DFT results

When the gas-phase dissociative electron attachment e⁻ + Co(CO)2(NO)(PMe3) → Co(CO)2(NO)⁻ + PMe3 is calculated with PBE0-D3(BJ)//ωB97X-D3(BJ) (remark: not checked against measurements), the thermochemical threshold energy at 0 K is 0.04 eV.
We ran PBE0-D3(BJ)//ωB97X-D3(BJ) on the gas-phase dissociative ionization e⁻ + IrCp(vtms)(CO) → Ir(vtms)(CO)⁺ (rearranged) + Cp + 2 e⁻ (vtms: vinyltrimethylsilane) (remark: not checked against measurements) and found that its thermochemical threshold energy at 0 K is 10.64 eV.